Simulation summary

Within VASP (PBEsol), B-doped Si (N_B = 1 × 10¹⁷ cm⁻³, strain ε = +0.165%) is found to have an impurity binding energy of 38.0 meV, a r_rms of 2.90 nm and an impurity freeze-out temperature of 145 K. GaAs doped with Ge to 4×10¹³ cm⁻³ at a strain of +0.15% was studied in VASP (PBEsol), where its impurity binding energy equals 27.1 meV and its r_rms equals 3.94 nm. strained Si:As (N_As = 9×10¹⁴ cm⁻³, ε = +0.1%) was studied in VASP (PBEsol), where its impurity binding energy equals 35.6 meV, its r_rms equals 3.07 nm and its impurity freeze-out temperature equals 62.2 K. Within VASP (r2SCAN), +0.52%-strained InP with Si doping of 1.2×10¹⁵ cm⁻³ is found to have an impurity binding energy of 73.8 meV, a r_rms of 1.60 nm and an impurity freeze-out temperature of 122 K. +0.5%-strained InP with Cd impurities at a density of 2×10¹⁴ cm⁻³ was studied in VASP (r2SCAN), where its impurity binding energy equals 43.3 meV, its r_rms equals 2.38 nm and its impurity freeze-out temperature equals 66.2 K. GaP:Mg ([Mg] = 1.2×10¹⁶ cm⁻³, ε = +0.43%) was studied in effective-mass theory with HSE06 parameters and dopant level, where its impurity binding energy equals 45.3 meV and its r_rms equals 2.49 nm. Within VASP (r2SCAN), Ga-doped Si (1×10¹⁵ cm⁻³) at +0.32% strain is found to have an impurity binding energy of 43.2 meV and an impurity freeze-out temperature of 80.1 K. SiC with 1.2×10¹⁶ cm⁻³ P at +0.44% strain was studied in effective-mass theory with HSE06 parameters and dopant level, where its impurity binding energy equals 43.3 meV and its r_rms equals 3.02 nm.